1. VMoCr14 in Cmmm: DFT (r2SCAN) quadrupole coupling size (Mo) 1.10 MHz, highest NQR line (Mo) 0.317 MHz
2. ScHfTi in Cmcm, orthorhombic: DFT (r2SCAN) quadrupole coupling size (Hf) 807 MHz, highest NQR line (Hf) 158 MHz, field gradient Vzz (Ti) 0.99 ×10²¹ V/m², field gradient's asymmetry (Ti) 0.41, quadrupole coupling size (Ti) 5.94 MHz, highest NQR line (Ti) 1.25 MHz
3. ZnTiSb2O6 in P1, triclinic: DFT (r2SCAN) quadrupole coupling size (Ti) 23.0 MHz, highest NQR line (Ti) 4.58 MHz
4. TbMgNi in Cmcm: DFT (r2SCAN) quadrupole coupling size (Ni) 22.9 MHz, highest NQR line (Ni) 11.8 MHz